{"formula": "BaAu2SnSe3S", "sg": "P1", "xc": "r²SCAN+rVV10", "electron occupation of the 5p subshell per tin atom": 2.0, "electron occupation of the 4p subshell per selenium atom": 4.7, "DOS-weighted average of E − E_VBM over occupied Se 4p states [eV]": -3.19, "electron occupation of the 3p subshell per sulfur atom": 4.8, "DOS-weighted average of E − E_VBM over occupied S 3p states [eV]": -3.46}
{"formula": "CaRuSb", "sg": "P4/nmm", "xc": "r²SCAN", "⟨V_Bader⟩(Ca) [Å³]": 14.8, "⟨V_Bader⟩(Ru) [Å³]": 20.5, "⟨V_Bader⟩(Sb) [Å³]": 33.5}
{"formula": "Y4SiTe2S", "sg": "P2/m", "xc": "r²SCAN+rVV10", "L* value": 63, "a* value": 2, "CIE 1976 b* coordinate": 2, "CIE 1976 a,b chroma": 3}
{"formula": "Mg2AuSn", "sg": "P4/mmm", "xc": "r²SCAN", "⟨V_Bader⟩(Mg) [Å³]": 6.6, "⟨V_Bader⟩(Au) [Å³]": 33.1, "⟨V_Bader⟩(Sn) [Å³]": 36.2}
{"formula": "NbVO4", "sg": "C2", "xc": "r²SCAN+U shifted to the HSE06 gap", "refractive index approximately perpendicular to (001) at a wavelength of 589 nm": 2.35, "index of refraction along b at a wavelength of 589 nm": 2.62, "refractive index at 589 nm in a direction 8° from the a axis": 2.84}
{"formula": "C10H5FN2", "sg": "P-1", "xc": "r²SCAN+rVV10", "K/G": 2.48, "longitudinal sound velocity [km/s]": 3.71, "sound velocity v_T (shear mode) [km/s]": 1.90, "average elastic wave velocity v_m [km/s]": 2.13, "T_D [K]": 286, "lower limit of lattice thermal conductivity [W/(m K)]": 0.85}
{"formula": "CaLaMgZn", "sg": "P4mm", "xc": "r²SCAN", "unscreened Drude plasma frequency ħω_p [eV]": 3.31, "smallest eigenvalue of the unscreened plasma frequency tensor [eV]": 2.91, "energy of the lowest-lying plasmon [eV]": 10.78, "quasi-static Q_LSPR (−ε_1/ε_2) at 633 nm": 0.45, "solar absorptivity of the opaque material [%]": 36, "visible light transmission (VLT) through a 10 nm film [%]": 29}
{"formula": "Ca2Cd2As3", "sg": "C2/m", "xc": "r²SCAN", "formation energy per atom [eV atom⁻¹]": -0.9}